First-principles data

A freestanding (111) thin film (t = 4 nm) of Ir (Fm-3m, cubic) (18 ML, T = 300 K, I ∥ [10-1]) was studied in RPBE on rescaled r2SCAN geometries (remark: not checked against measurements; a lower magnetic state may have been missed), where its ballistic conductance per width G/W at -0.2 eV relative to the Fermi level equals 89.2 G₀/nm, its ballistic conductance per width G/W at -0.1 eV relative to the Fermi level equals 89.4 G₀/nm, its ballistic conductance per width G/W at +0.1 eV relative to the Fermi level equals 88.5 G₀/nm and its ballistic conductance per width G/W at +0.2 eV relative to the Fermi level equals 89.3 G₀/nm.